Simulation summary

| crystal | case | functional | result |
|---|---|---|---|
| rearranged form of hydroxylated hexagonal La2O3(0001), with OH | recoil ejection of OH from the surface, single trajectory, recoil energy 6.239 eV, whole OH group kicked along the outward surface normal, 2 O–La bonds to the surface, group's O atom 0.76 Å below the topmost atom, 1.20 nm² cell, 0 K | r2SCAN molecular dynamics | force pulling the OH fragment back toward the surface at 54.62 fs 0.59 eV/Å; force pulling the OH fragment back toward the surface at 65.12 fs 0.47 eV/Å |
| α-cristobalite SiO$_{2}$(101), 2.4 nm⁻² OSiMe3 + 2.4 nm⁻² OH | recoil ejection of OH from the surface, COM kick to OH along the outward normal, E$_{recoil}$ = 7.402 eV, 1 O-Si bond to slab, group's O at depth 4.38 Å from topmost atom, A$_{cell}$ = 1.63 nm², T = 0 K, one run | r2SCAN molecular dynamics | force pulling the OH fragment back toward the surface at 87.02 fs 0.15 eV/Å; force pulling the OH fragment back toward the surface at 109.52 fs 0.03 eV/Å; force pulling the OH fragment back toward the surface at 130.52 fs 0.02 eV/Å; force pulling the OH fragment back toward the surface at 153.02 fs -0.02 eV/Å; force pulling the OH fragment back toward the surface at 175.52 fs 0.04 eV/Å; force pulling the OH fragment back toward the surface at 198.02 fs 0.06 eV/Å |